Calculated properties

An O atom (bonded to 3 In and 1 Zn at 2.07 to 2.24 Å) in a-InGaZnO$_4$ (cooling rate 270 K/ps) (quenched sample no. 1, free of defects) was studied in r2SCAN meta-GGA (remark: such values missed their lab check; a learned potential made the glass), where its quadrupole coupling C_Q of ¹⁷O equals 3.66 MHz and its field-gradient asymmetry η equals 0.56.